First-principles data

We ran HISS on an O vacancy with added H near the interface of amorphous HfO2 on monolayer MoS2 (1.1 angstroms inside the HfO2 (amorphous) from interface 1) (remark: one site in one model; one charge is only metastable; the passivant doesn't stay bonded at the defect; includes a wider rearrangement of the stack; a broken-symmetry spin state; the same calculation in HSE06 missed its lab check) and found that its defect level (+1/0) above the valence band edge of monolayer MoS2 is 2.95 eV.
When an S vacancy near the interface of amorphous SiO2 on monolayer MoS2 (1.5 Å into the monolayer MoS2 from interface 1, at a site bonded to 3 Mo) is calculated with HISS (remark: one site in one model; one charge is only metastable; the same calculation in HSE06 missed its lab check), the defect level (+1/0) above the valence band edge of monolayer MoS2 is -0.05 eV.
When an O vacancy near the interface of a-Al2O3 on ML MoS2 (3-coordinated site (all Al) in amorphous Al2O3, 3.8 Å away from interface 2) is calculated with HSE06+D3(BJ) (remark: one site in one model; one charge is only metastable; not converged with the cell's size; this method missed its lab check), the defect level (+1/0) above the valence band edge of monolayer MoS2 is 2.45 eV, the (+1/0) transition level below the conduction band minimum of monolayer MoS2 is -0.33 eV, the +1/0 CTL referenced to the VBM of amorphous Al2O3 is 3.41 eV and the trap depth below the conduction band of amorphous Al2O3, +1/0 transition is 2.03 eV.